First-principles data

1. Zr4Co2Ga5 in P2/m: DFT-r2SCAN electrons per atom (filled shells, Zr 4d) 3.1, band centre from the Fermi level (filled shells, Zr 4d) -2.17 eV, electrons per atom (filled shells, Co 3d) 7.8, band centre from the Fermi level (filled shells, Co 3d) -2.14 eV, electrons per atom (filled shells, Ga 4s) 1.1, band centre from the Fermi level (filled shells, Ga 4s) -6.57 eV
2. Co(HSeO3)2·2H2O in #14: r²SCAN+U+rVV10 electrons per atom (filled shells, O 2p) 4.9, band centre from the valence band top (filled shells, O 2p) -3.83 eV
3. La3Y4S8 in #12: DFT-r2SCAN electrons per atom (filled shells, La 5d) 2.1, electrons per atom (filled shells, La 4f) 0.2, band centre from the Fermi level (filled shells, La 4f) -2.92 eV, electrons per atom (filled shells, Y 4d) 1.9, electrons per atom (filled shells, S 3p) 4.6, band centre from the Fermi level (filled shells, S 3p) -4.73 eV
4. SrCa7Mn5Ti3O23 in #1: r²SCAN+U electrons per atom (filled shells, Mn 3d) 4.8, band centre from the Fermi level (filled shells, Mn 3d) -4.77 eV, electrons per atom (filled shells, Ti 3d) 2.0, band centre from the Fermi level (filled shells, Ti 3d) -4.66 eV, electrons per atom (filled shells, O 2p) 5.1, band centre from the Fermi level (filled shells, O 2p) -3.60 eV